Crystal & Symmetry & Functional & Remark & Formation energy [eV atom⁻¹] \\
\hline
monoclinic magnesium cadmium selenide (Mg2CdSe3) & Cc & DFT-HSE06 & - & -1.2 \\
monoclinic MgZn5STe3Se2 & Pm & DFT-HSE06 & - & -0.8 \\
orthorhombic GeSSe & Pmm2 & optB88-vdW & doubtful: it relaxed to a cell whose proportions differ from the given one's by over 8% & -0.3 \\
orthorhombic ordered Mn2Co3Si0.5Ge0.5 & Amm2 & vdW-DF2 & doubtful: it includes the strain energy of another functional's geometry & 0.0 \\
trigonal titanium copper silver fluoride (TiCuAgF8) & P3m1 & BLYP & - & -2.3 \\
cubic Mg-Sc-Pt-Au compound MgScPtAu & F-43m & MACE-MPA-0 (machine-learned potential) & - & -0.9 \\
half-Heusler LuPtSb & F-43m & DFT-HSE06 & doubtful: it includes the strain energy of another functional's geometry & -1.4 \\
Ti5NbAl6 & Immm & TM & doubtful: it includes the strain energy of another functional's geometry & -0.4 \\
orthorhombic Ni-Au-In compound Ni3AuIn8 & Ibam & DFT (LDA) & doubtful: it includes the strain energy of another functional's geometry & -0.1 \\
orthorhombic CdHg2SeTe2 & Cmc2_1 & DFT-PBEsol & - & -0.3 \\
triclinic cesium tin selenide (CsSnSe3) & P-1 & DFT-PBEsol & - & -0.7 \\
monoclinic Ti2TaSiGe5 & C2 & PET-OMAD-S (machine-learned potential) & - & -0.5 \\